Simulation summary

Formula, Symmetry, Case, Functional, Result
rhombohedral KBiTe₂, R3m, pressure: 3 GPa, PBEsol, lowest q = 0 optical phonon frequency ν_opt (minus sign if imaginary) 78.89 cm-1; average high-frequency dielectric constant 11.95; zero-frequency electronic refractive index (directional average) 3.457
GaAl2P3, I-4m2, -, PBEsol on HSE06 bands + spin-orbit coupling, "μh (⊥ c, 300 K) 136.8 cm2/V·s; c-axis μp at room temperature 133.9 cm2/V·s; μh along the stress axis at room temperature 133.9 cm2/V·s; mean transverse hole mobility μh (⊥ loading axis, T = 300 K) 136.8 cm2/V·s"
trigonal In₄NAs₂P, P3m1, -, r2SCAN+SOC, V/N 24.3 Å³/atom
monoclinic RbK₂NaBr₄, P2/m, +3% (001) biaxial strain, r²SCAN, total energy per atom referenced to zero strain 4.235 meV atom⁻¹; average in-plane stress (tensile positive) 0.624 GPa